Simulation summary

Calculations on HfH₂Po (R3m, no. 160) with HSE06 yield a computed band gap of 0.55 eV.
Calculations on Gd₄C₂Br₃ (Pnma, no. 62) with HSE06 yield a computed band gap of 0.00 eV.
Calculations on Ca2Zn2P3 (C2/m) with HSE06 yield a computed band gap of 0.99 eV.
Calculations on C₆H₄FeN₃O₄S (P1̄, no. 2) with HSE06 yield a computed band gap of 2.59 eV.
Calculations on Pu₂HgCuO₈ (Pm, no. 6) with HSE06 yield a computed band gap of 2.41 eV.
Calculations on UCrSr₂O₆ (P2₁/c, no. 14) with HSE06 yield a computed band gap of 3.83 eV.
With HSE06, we obtain for CrHgCsBr₆ (P312, no. 149) a computed band gap of 3.03 eV.
With HSE06, we obtain for SnKCl₃ (R3c, no. 161) a computed band gap of 4.20 eV.
Calculations on FeCo₇Ca₄Sr₄O₂₄ (Cm, no. 8) with HSE06 yield a computed band gap of 0.00 eV.
Calculations on HfP₂S₆ (R3, no. 146) with HSE06 yield a computed band gap of 2.92 eV.
With r²SCAN, we obtain for SrBaCs₂F₆ (P2₁/c, no. 14) a computed band gap of 6.89 eV.
With HSE06, we obtain for PbLa2Br8 (C2/m) a computed band gap of 3.71 eV.
With r²SCAN, we obtain for Ag4F3 (Amm2) a computed band gap of 0.00 eV.
Calculations on C₁₄H₁₂N₂O₅S (P2₁, no. 4) with HSE06 yield a computed band gap of 3.34 eV.
Calculations on Mo₄U₂Na₆O₂₁ (P1̄, no. 2) with HSE06 yield a computed band gap of 4.09 eV.
Measurements on GeO2 (rutile, P42/mnm) find a band gap of 4.68 eV. With HSE06, we obtain for GeO₂ (C2, no. 5) a computed band gap of 5.62 eV.
With HSE06, we obtain for Y8S7 (Fm-3m) a computed band gap of 0.00 eV.
Calculations on C12H18Cl2N2PdS (P-1) with HSE06 yield a computed band gap of 3.52 eV.
Calculations on TaKCl₂F₄ (P4₂/mcm, no. 132) with r²SCAN yield a computed band gap of 4.73 eV.
Calculations on Tl3Ce2PrS6 (C2/m) with HSE06 (remark: 4f levels left out) yield a computed band gap of 2.41 eV.
Calculations on RbSrAsS4 (P21/m) with HSE06 yield a computed band gap of 3.11 eV.
With HSE06, we obtain for PbNaAs (P6₃mc, no. 186) a computed band gap of 0.26 eV.
With HSE06, we obtain for Ag₃K₂Br₈ (C2/m, no. 12) a computed band gap of 0.00 eV.
Calculations on PtHfY (P4/nmm, no. 129) with r²SCAN yield a computed band gap of 0.00 eV.
With r2SCAN+U, we obtain for PuYTlCl₆ (P3̄1c, no. 163) a computed band gap of 0.78 eV.
Calculations on Ba3Al2Sn3 (Cmcm) with HSE06 yield a computed band gap of 0.00 eV.
Calculations on In₃PO₄ (P6₃, no. 173) with GW (G0W0 from r2SCAN) yield a computed band gap of 1.88 eV.
With r2SCAN+rVV10, we obtain for Y₂LiCsTe₄ (Cmcm, no. 63) a computed band gap of 1.33 eV.
Calculations on Al₃PtSr (Pnma, no. 62) with r²SCAN yield a computed band gap of 0.00 eV.
With HSE06, we obtain for FeZnCa₂O₆ (R3̄, no. 148) a computed band gap of 0.00 eV.
With r²SCAN, we obtain for NpPtCsO₆ (Imma, no. 74) a computed band gap of 0.00 eV.
Calculations on NbHPo₂ (R3m, no. 160) with HSE06 yield a computed band gap of 1.04 eV.